First-principles data

crystal; space group; system; functional; γ_surf [J m⁻²]
ordered Hf₀.₅Ti₀.₅O₂; Pmc2₁, orthorhombic; (110) facet, 7.1 Å thick layer; PET-OMAD-S (machine-learned potential); 0.48